Calculated properties

Formula; System; Method; Remark; Result
Ge(100)-(2×1), with one H on each dimer atom; "etch step (*Ge)2GeCl2 → the surface without it + GeCl2(g) (GeCl2 leaving; once the site has reacted with 1 HCl), 1.28 nm² cell"; transition-state theory on rev-vdW-DF2//r2SCAN+rVV10; "r2SCAN+rVV10 missed its lab check on barriers; the products lie above the transition state; the saddle may be that of another motion"; "log10 of the barrier-crossing rate constant in s⁻¹ at 25 °C -9.5; log10 of the barrier-crossing rate constant in s⁻¹ at 250 °C 0.9; log10 of the barrier-crossing rate constant in s⁻¹ at 600 °C 6.5"
clean Si(001)-(2×1) apart from the reaction site; "reaction AsH* → As* + H* (decomposition of an adsorbed fragment; the group's H moves to a surface Si atom that is two bonds from its site) bridging the two atoms of one dimer (Si and Si), in-plane supercell area 2.36 nm²"; transition-state theory on RPBE//r2SCAN+rVV10; "r2SCAN+rVV10 missed its lab check on barriers; a spin crossing wasn't calculated; the path was followed in a higher electronic state"; "log10(k/s⁻¹) at 400 °C 8.4; log10(k/s⁻¹) at 600 °C 9.4; log10(k/s⁻¹) at 800 °C 10.1; log10(k/s⁻¹) at 1000 °C 10.5"
α-quartz SiO2(10-10) with 7.6 vicinal silanols per nm²; etch step (*O)3Si(OH) + HF(g) + HF(g) → (*O)2SiF(OH) + *OH + HF(g) (HF breaking the Si-O back bond, with a second HF as the proton's relay), 1.31 nm² cell; transition-state theory on RPBE//r2SCAN+rVV10; "r2SCAN+rVV10 missed its lab check on barriers; the products lie above the transition state; this method's largest rise lies between other states"; "log10 of the rate constant in s⁻¹ for reaction from the adsorbed state at 25 °C -26.4; log10 of the rate constant in s⁻¹ for reaction from the adsorbed state at 250 °C -10.1; log10 of the rate constant in s⁻¹ for reaction from the adsorbed state at 600 °C -1.5"
clean mixed-dimer 2×4 reconstruction of GaP(001); "reaction AsH2C(CH3)3(g) → AsHC(CH3)3* + H* (dissociative adsorption; AsHC(CH3)3 goes to the Ga atom and H to the P atom) at the two atoms of one dimer (bare Ga and bare P), A_cell = 2.36 nm²"; transition-state theory on HSE06-D3(BJ)//r2SCAN+rVV10; r2SCAN+rVV10 missed its lab check on barriers; "log10 of the rate constant (s⁻¹) for reaction from the adsorbed state at 400 °C 6.4; log10 of the rate constant (s⁻¹) for reaction from the adsorbed state at 550 °C 7.6; log10 of the rate constant (s⁻¹) for reaction from the adsorbed state at 700 °C 8.4"
InN(0001) with H background coverage around the reaction site; reaction OH* + H* → H2O(g) (recombinative desorption) at two neighbouring top atoms (In-OH and In-H), 0.75 ML H coverage, 1.30 nm² surface cell; transition-state theory on rev-vdW-DF2//r2SCAN+rVV10; "r2SCAN+rVV10 missed its lab check on barriers; the surface rearranged as it relaxed"; "log10(k/s⁻¹) at 400 °C 6.3; log10(k/s⁻¹) at 550 °C 7.6; log10(k/s⁻¹) at 700 °C 8.6"
bixbyite-structure In2O3(111) fluorinated to 3.4 F per nm²; ligand transfer F* + SnCl4 → Cl* + SnFCl3, which hands Cl to a top In atom (originally bonded to 3 O and 3 F), 1.78 nm² slab cell; transition-state theory on r2SCAN+rVV10; "this method missed its lab check on barriers; a higher saddle may lie on the way; the barrier may be largely the molecule's release from another site; the products lie above the transition state; the reagent may bind far more strongly at the surface's O"; "log10 of the rate constant (s⁻¹) from the adsorbed state at 150 °C -2.7; log10 of the rate constant (s⁻¹) from the adsorbed state at 250 °C 0.4; log10 of the rate constant (s⁻¹) from the adsorbed state at 350 °C 2.5"
H/AlN(000-1); "reaction Mg(C5H5)2(g) + H* → MgC5H5* + C5H6(g) (exchange with a surface group; the molecule's C atom bonds to the surface group's H atom, and the rest of the molecule stays on the surface) at a surface N atom, 0.75 ML H coverage, 1.00 nm² surface cell"; transition-state theory on ωB97M-V//r2SCAN+rVV10; "not checked against measurements; crowded by its periodic images"; "log10 of the rate constant in s⁻¹ from the adsorbed state at 1100 °C 8.1; log10 of the rate constant in s⁻¹ from the adsorbed state at 1350 °C 8.9; log10 of the rate constant in s⁻¹ from the adsorbed state at 1600 °C 9.6"
bare wurtzite ZnO(10-10); reaction BCl3 → BCl2* + Cl* (dissociative adsorption), 1.34 nm² cell; transition-state theory on HSE06-D3(BJ)//r2SCAN+rVV10; r2SCAN+rVV10 missed its lab check on barriers; log10 of the rate constant (s⁻¹) for reaction from the adsorbed state at 100 °C 11.9